an isolated pair of neutral Ar and Mn atoms, lowest electronic state found, spin-unrestricted
functional: scalar-relativistic r2SCAN
⟨S²⟩ value at R = 1.1 Å: 3.76
⟨S²⟩ value at R = 1.2 Å: 3.76
⟨S²⟩ value at R = 1.3 Å: 3.76
⟨S²⟩ value at R = 1.4 Å: 3.76
⟨S²⟩ value at R = 1.5 Å: 3.77
⟨S²⟩ value at R = 1.6 Å: 8.78

isolated neutral F–Hf atom pair, lowest electronic state found, spin-unrestricted
functional: scalar-relativistic r2SCAN
⟨S²⟩ value at R = 1.1 Å: 0.76
⟨S²⟩ value at R = 1.2 Å: 0.76
⟨S²⟩ value at R = 1.3 Å: 0.77
⟨S²⟩ value at R = 1.4 Å: 0.77
⟨S²⟩ value at R = 1.5 Å: 0.78
⟨S²⟩ value at R = 1.6 Å: 0.79

isolated neutral Se–Pt atom pair, lowest electronic state found, spin-unrestricted
functional: scalar-relativistic r2SCAN
⟨S²⟩ value at R = 0.8 Å: 0.00
⟨S²⟩ value at R = 0.9 Å: 0.00
⟨S²⟩ value at R = 1 Å: 2.01
⟨S²⟩ value at R = 1.1 Å: 2.01
⟨S²⟩ value at R = 1.2 Å: 2.01
⟨S²⟩ value at R = 1.3 Å: 2.01

isolated neutral B–O atom pair, lowest electronic state found, spin-unrestricted
functional: scalar-relativistic r2SCAN
⟨S²⟩ value at R = 0.25 Å: 0.75
⟨S²⟩ value at R = 0.3 Å: 0.75
⟨S²⟩ value at R = 0.35 Å: 0.75
⟨S²⟩ value at R = 0.4 Å: 0.75
⟨S²⟩ value at R = 0.45 Å: 0.75
⟨S²⟩ value at R = 0.5 Å: 0.76